DFT results

When Al(100) + 25.1 O/nm² (adsorbed on the bare surface) (surface unit cell of 1.27 nm²) is calculated with r2SCAN+rVV10 (remark: a rebuilt layer, which a real surface needn't reach), the average net charge from Bader analysis per added O atom coordinated by 3 Al and located over 0.6 Å lower than at least one of them is -1.78 e and the avg. O-Al bond length (added O bonded to 3 Al, ≥1 of them over 0.6 Å above it) is 1.797 Å.